Task: estimate the transition-state theory on r²SCAN+rVV10 (no better than guessing on published processes) result for the initial uptake of tricarbonyl(trimethylenemethane)ruthenium after the inhibitor thiophene (100 Pa; a layer with a one-molecule gap in each cell wherever it stays) on bare TiN(100) against amorphous SiO2 terminated by 4.1 OH per nm² (precursor pressure at the surface 10 Pa) (remark: this method missed its lab check on sticking probabilities; first steps on ideal surfaces, not a film's selectivity; one patch of a glass that a learned potential made; the reference surface relaxed to a lower form; the slab has a lower form; this approach missed its lab check on selectivity).
Answer: log10 of the uptake rate on TiN(100) over that on SiO2 (150 °C) 7.2